Computed values

At the r2SCAN+U level, Mn1 O4 Ti1 [P2/c, monoclinic] shows an elastic stiffness C44 of 122 GPa, an elastic stiffness C55 of 140 GPa, an elastic stiffness C66 of 142 GPa, an elastic stiffness C15 of 5.4 GPa, an elastic stiffness C25 of -18.5 GPa and an elastic stiffness C35 of -15.4 GPa.

According to DFT-r2SCAN, Hf1 O6 Sr2 Zr1 [Fm3̄m, cubic] has an elastic stiffness C11 of 354 GPa, an elastic stiffness C12 of 78.6 GPa and an elastic stiffness C44 of 83.2 GPa.